According to DFT (LDA), SrCaTi2O6 [Fm-3m] (remark: doubtful: the cell and its end members may not have kept one structure) has a mixing enthalpy with respect to Pm-3m SrTiO3 and Pm-3m CaTiO3 of 2.346 meV/atom.